LaRhAs (space group I41md, tetragonal) by r2SCAN → elastic constant C11 148 GPa, elastic constant C12 79.5 GPa, elastic constant C13 99.4 GPa, elastic constant C33 180 GPa, elastic constant C44 28.8 GPa, elastic constant C66 36.5 GPa
Ta2Cu (space group I4/mmm, tetragonal) by r2SCAN → ΔH_f 0.07 eV/atom